Calculated properties

r2SCAN+rVV10 run on H/Si(111), reaction Si3H8(g) + H* → Si2H5* + SiH4(g) (exchange with a surface group; the molecule's Si atom gives one of its own H atoms to the leaving group, and takes the surface's) at a surface Si atom, periodic cell with a 1.15 nm² cross section (remark: the saddle covers only part of the step) finished: outward dipole moment of the cell at the transition state relative to the unreacted surface = -0.02 e Å
r2SCAN+rVV10 run on α-cristobalite SiO2(101) with 4.9 single silanols per nm², etch step (*O)3Si(NH2) + HF(g) → (*O)2SiF(NH2) + *OH (HF breaking the Si-O back bond), 1.63 nm² cell finished: change in the slab's outward dipole per simulation cell from the unreacted surface to the products before desorption = -0.01 e Å
r2SCAN+rVV10 run on otherwise hydrogen-terminated Si(110) surface, reaction SiH2CH3* + H* → SiH2* + CH4(g) (elimination from an adsorbed fragment; the group's CH3 leaves with the other site's H) at two bonded surface atoms (Ge-SiH2CH3 and Ge-H), periodic cell with a 1.25 nm² cross section (remark: the path's product lies well above the lowest) finished: change in slab dipole per cell along the outward normal from before to after the step, once any volatile product has left = -0.05 e Å